Calculated properties

Ti3In (space group Pm-3n)
functional: PBEsol+DMFT
largest screened d-shell local moment in the paramagnetic phase: 0.285 Bohr magnetons
largest instantaneous d-electron local moment: 1.687 Bohr magnetons

Hf3NbCN2 (space group I4mm), (100) surface, 6.7 Å film
functional: HSE06
remark: doubtful: it includes the strain energy of another functional's geometry
specific surface energy: 1.7 J/m^2

HfZr2Cu (space group P4/mmm), (110)-oriented surface, film 6.7 angstroms in thickness
functional: mBEEF
remark: doubtful: it includes the strain energy of another functional's geometry
specific surface energy: 1.7 J/m^2

AuAg4In (space group Cmmm), (010)-oriented surface, film 12.5 angstroms in thickness
functional: HSE12
remark: doubtful
electronic DOS in a window of about ±0.2 eV centered on the Fermi energy: 0.220 states/eV per atom

ordered Hf0.5Ti0.5Si2 (space group Pmma)
functional: r2SCAN
formation energy: -0.5 eV/atom

Ti2CuAl3 (space group P63/mmc)
functional: HSE06
electronic DOS in a window of about ±0.4 eV centered on the Fermi energy: 0.361 states/eV per atom
spin polarisation of the electronic states near the Fermi level: -34.03 %
largest single-site spin moment (m_max): 0.819 Bohr magnetons

LiBaGaP2 (space group C2/m), (100)-oriented surface, film 10.8 angstroms in thickness
functional: PBEsol
theoretical E_gap: 0.4 eV

ScZrN2 (space group P4/mmm), (110)-oriented surface, film 9.0 angstroms in thickness
functional: HLE17
electronic DOS in a window of about ±0.2 eV centered on the Fermi energy: 0.205 states/eV per atom

Hf2VC3 (space group P-3m1), (10-10)-oriented surface, film 8.2 angstroms in thickness
functional: LDA
remark: doubtful: it includes the strain energy of another functional's geometry
specific surface energy: 3.2 J/m^2

MgCrO3 (space group R-3)
functional: r2SCAN-L
net spin moment: 0.4 Bohr magnetons per atom

Sr2RhZn (space group R3m)
functional: PBEsol
formation energy: -0.3 eV/atom

NbMoPt2Al4 (space group Pmm2), neutral vacancy on the Al sublattice (site 4 of 4), 32-site supercell
functional: PBEsol
electronic DOS in a window of about ±0.4 eV centered on the Fermi energy: 0.704 states/eV per atom

kesterite Cu2ZnSnSe4 (space group I-4), Cd substituting for Cu (site 1 of 2), 10% Cd
functional: LDA
theoretical E_LUMO − E_HOMO: 0.000 eV

ordered Zn0.5Cd0.5N6 (space group P1)
functional: HSE06
remark: doubtful: the cell and its end members may not have kept one structure
ZnN6–CdN6 mixing energy (C2 endmembers as reference): -0.744 meV per atom

LaPd5P (space group P4/mmm)
functional: vdW-DF3-opt1
electronic DOS in a window of about ±0.4 eV centered on the Fermi energy: 0.371 states/eV per atom

Ca3Ga2Ge2 (space group Immm), (010) surface, 6.7 Å film
functional: LDA
remark: doubtful: it includes the strain energy of another functional's geometry
specific surface energy: 1.1 J/m^2